Calculated properties

Compound; Case; Functional; Remark; Core-level Ru 3d5/2 binding energy (from the Fermi level, calibrated to one measured line) [eV]; Core-level Ru 3d5/2 binding-energy shift (relative to the substrate's own line) [eV]
Ru(0001)-(2×2) with 0.25 ML of O in hcp sites; "surface Ru atom (bonded to O and 9 Ru, and to 2 C and W of the adsorbate; 0.9 Å below the adsorbate-free surface's top heavy atom; one of 3 alike) beside intact adsorbed W(CO)6, surface concentration Γ = 0.99 nm⁻²"; PBEsol ΔSCF on r2SCAN+rVV10 geometries; "its lab check passed, but had no case like this; at best metastable, as a reacted form is lower"; 280.17; 0.18